DFT results

monoclinic TaNb₃As₂P₂ (space group Cm), +0.5% biaxial strain in the (001) plane by GGA-PBEsol -> unit-cell parameter a 11.99 Å, unit-cell edge length b 3.381 Å, cell length c 6.759 Å, ρ 8.491 g/cc, mean distance to the closest neighbouring atom 2.540 Å, shortest P–neighbor distance in the first coordination shell 2.508 Å
hexagonal AgC₆ (space group P6/mmm) by GFN1-xTB (tight binding) -> mean atomic volume 13.3 Å³ per atom